compound & space group & theory & result \\
\hline
L12 PtNi3 & Pm-3m & WC & volume 11.7 Å³/atom \\
Al$_{2}$CdZn$_{2}$ & I4/mmm, No. 139 & HSE06 & calculated band gap 0.00 eV \\
V3CrRu4 & Im-3m & AM05 & volume 13.0 Å³/atom \\
AlSb2O4Br & P4/mmm & r2SCAN+D4 & volume 14.3 Å³/atom \\